Computed values

Crystal & Symmetry & Case & Theory & Remark & Result \\
\hline
A-site-ordered perovskite calcium copper titanate & - & - & PET-OMat corrected by r²SCAN+U, by classical dynamics & - & activation energy of O's diffusion with 2% of its sites empty, in dynamics under a potential corrected by DFT 0.84 eV; log10 of O's tracer diffusion coefficient (or its upper limit) at 1200 K with 2% of its sites empty, in dynamics under a potential corrected by DFT -7.31 cm²/s; log ionic conductivity of O (or its upper limit) at 1200 K with 2% of its sites empty -1.66 log₁₀ of S/cm \\
anatase titanium dioxide & I4$_1$/amd, tetragonal & element: O, temperature: 1200, vacancies: 2 & PET-MAD corrected by r²SCAN+U, by classical dynamics & from a line fitted to a curved Arrhenius plot & activation energy of O's diffusion with 2% of its sites empty, in dynamics under a potential corrected by DFT -0.01 eV \\
SrBi2O4 & C2/m & - & PET-MAD corrected by r²SCAN+U, by classical dynamics & - & activation energy of O's diffusion with 2% of its sites empty, in dynamics under a potential corrected by DFT 1.18 eV; log ionic conductivity of O (or its upper limit) at 1200 K with 2% of its sites empty -0.27 log₁₀ of S/cm \\
monoclinic IrLa$_2$O$_6$ & P2$_1$/c, monoclinic & - & PET-OMat corrected by r²SCAN, by classical dynamics & - & activation energy of O's diffusion with 2% of its sites empty, in dynamics under a potential corrected by DFT 0.82 eV; log10 of O's tracer diffusion coefficient (or its upper limit) at 1200 K with 2% of its sites empty, in dynamics under a potential corrected by DFT -8.09 cm²/s; log ionic conductivity of O (or its upper limit) at 1200 K with 2% of its sites empty -3.41 log₁₀ of S/cm \\
tetragonal Bi$_3$O$_6$Y & I$\bar{4}$2m, tetragonal & element: O, temperature: 1200, vacancies: 2 & PET-MAD corrected by r²SCAN, by classical dynamics & from a line fitted to a curved Arrhenius plot & activation energy of O's diffusion with 2% of its sites empty, in dynamics under a potential corrected by DFT 1.12 eV \\